First-principles data

ZnRh₂Te₄ in Fd3̄m by r2SCAN+rVV10 => electron density of states mass 2.6 m_e, effective density of conduction states at 300 K 1.1e+20 per cm³, distance to the next conduction band 0.00 eV, hole mass 1.9 m_e, hole density of states mass 4.7 m_e, effective density of valence states at 300 K 2.6e+20 per cm³
RbCuCl₃ in P6₃/mmc by r2SCAN+rVV10 => magnetisation 0.098 T, spin polarisation at Fermi level -100 %
BaCaIr₂N₂ in P4̄m2 by r²SCAN => electrons per atom (filled shells, Ba 5p) 6.0, band centre from the Fermi level (filled shells, Ba 5p) -13.23 eV, electrons per atom (filled shells, Ir 5d) 7.7, band centre from the Fermi level (filled shells, Ir 5d) -2.51 eV, electrons per atom (filled shells, N 2p) 4.2, band centre from the Fermi level (filled shells, N 2p) -4.83 eV
GaAl7 in Fm-3m by r²SCAN => colour CIELAB (L*) 96, colour CIELAB (a*) 0.00, colour CIELAB (b*) -1, colour CIELAB (C*) 1
La₅NiGa₂ in Pbam by r²SCAN => resistivity times mean free path along worst axis 41.7 ×10⁻¹⁶ Ω m²
TaS₂Br₂ in P1̄ by r2SCAN+rVV10 => electron mass within layers 1.1 m_e, electron density of states mass 3.1 m_e, effective density of conduction states at 300 K 1.4e+20 per cm³, distance to the next conduction band 0.60 eV, hole mass 2.6 m_e, hole mass within layers 4.8 m_e
ZrPtAuIn in F4̄3m by r²SCAN => electrons per atom (filled shells, In 5s) 1.2, band centre from the Fermi level (filled shells, In 5s) -6.63 eV, electrons per atom (filled shells, In 5p) 2.5, band centre from the Fermi level (filled shells, In 5p) -3.69 eV
Ce₂AlGe₆ in C2/m by r²SCAN => elastic constant (C44) 52.6 GPa, elastic constant (C55) 51.9 GPa, elastic constant (C66) 47.9 GPa, elastic constant (C15) 1.4 GPa, elastic constant (C25) 0.9 GPa, elastic constant (C35) -2.7 GPa